Simulation summary

intermetallic Ni$_{3}$Pd$_{2}$CuSn$_{2}$ (Pm) by r2SCAN => cell volume per atom 14.0 Å³ per atom
Ba2C3 (Pnnm) by MACE-MPA-0 (machine-learned potential) (remark: doubtful) => E$_{f}$ -0.04 eV per atom
cadmium hafnium niobium carbide (CdHfNbC) (P2/m) by OFR2 => E$_{f}$ -0.53 eV per atom
As$_{4}$GeS$_{8}$ (F-43m), at 3 gigapascals by rSCAN => strong optical absorption onset E$_{onset}$ at 10 μm⁻¹ 1.874 eV, reflectance (589 nm) 39.20 %, refractive index at 589 nm 4.177, extinction coefficient at 589 nm 0.823, refractive index at 193 nm 1.684, extinction coefficient at 193 nm 2.210
Ge2As2Te5 (P-3m1), +1.5% uniaxial strain along [0001] by HSE06 => calculated bandgap energy 0.61 eV
TaPb$_{5}$Sb$_{3}$O$_{15}$ (P3m1) by BLYP => conduction-band effective mass 0.45 m_0
La2FeAlO6 (C2/m), +3% biaxial strain in the (001) plane, other dimensions held by PBEsol (remark: doubtful) => conduction-band effective mass 2.21 m_0
magnesium cadmium zinc sulfide (Mg$_{2}$CdZnS$_{4}$) (P3m1), biaxial ε$_{∥}$ = -1.2%, (0001) plane by TASK => hole effective mass m$_{h}$* harmonically averaged over directions 0.754 m_0